1. gallium mononitride, Li_{Ga}-H_{i} complex, charge 0, spin 1/2, about Cs symmetry, nucleus: Li with 4 N at 1.89 to 2.39 Å, 1 H at 1.90 Å and 3 Ga at 2.59 to 2.69 Å, part of the defect, 2.12 Å from the atom with the most spin: hybrid DFT (HSE06) isotropic ⁷Li hyperfine coupling a 2.12 MHz, axial ⁷Li hyperfine coupling b (A∥ = a + 2b) 3.92 MHz, quadrupole coupling eQVzz/h of ⁷Li 0.44 MHz, field-gradient asymmetry η 0.74, net spin on the atom (in its Voronoi cell) 0.034 electrons, net p spin on the atom (in its PAW sphere) 0.004 electrons